Simulation summary

SnGe₅ [Imm2, #44], (010) face, 18.5 Å layer with hydrogen surface passivation by DFT (PBEsol) -> ionization potential 4.13 eV
Sb2SSeTe [P21/m], sheet, 1 layer by MACE-MPA-0+D3(BJ) (machine-learned potential) -> cleaving energy 0.38 J/m^2
ZnAg₃ [Pm3̄m, #221], neutral missing Zn atom, 32-atom supercell by revPBE+D3(BJ) -> D(E) averaged from about 0.4 eV below to about 0.4 eV above EF 0.282 states/eV per atom
cubic double perovskite InAgCs₂Br₆ by MACE-MPA-0 (machine-learned potential) (remark: doubtful: the cell is unstable against strain in DFT) -> bulk elastic modulus 21 GPa
CoCu2 [Fm-3m] by DFT (PBEsol) -> D(E) averaged from about 0.2 eV below to about 0.2 eV above EF 1.732 states/eV per atom, spin polarization P close to the Fermi level -79.20 %, maximum atom-resolved spin moment 1.549 Bohr magnetons
WGeSi [I4mm, #107], (100) face, slab thickness = 8.1 Å by DFT (PBEsol) -> average distance from each atom to its closest neighbor 2.580 Å, film thickness (nucleus to nucleus) 6.686 Å, shortest interatomic distance 2.507 Å
Cu₂SrN₂ [P2/m, #10], (110) face, slab thickness = 10.0 Å by MACE-MPA-0 (machine-learned potential) -> surface energy γ 0.17 J/m^2
ordered AlTa₀.₅Nb₀.₅O₄ [Cm, #8] by MACE-MPA-0 (machine-learned potential) -> mean atomic volume 12.4 Å³/atom
matlockite PbFCl, (100) face, slab thickness = 4.0 Å by SevenNet-0 (machine-learned potential) -> surface energy γ 0.13 J/m^2
Ti2NbN3 [I4/mmm] by DFT (PBEsol) -> D(E) averaged from about 0.4 eV below to about 0.4 eV above EF 0.425 states/eV per atom
Fe [Fm3̄m, #225] by DFT (PBE) (remark: doubtful) -> D(E) averaged from about 0.2 eV below to about 0.2 eV above EF 1.602 states/eV per atom, ⟨vF⟩ 3.768 10⁵ m/s
MnCdS₂ [R3m, #160], (112̄0) face, slab thickness = 8.2 Å by DFT (PBE) (remark: not the ground state) -> maximum atom-resolved spin moment 4.295 Bohr magnetons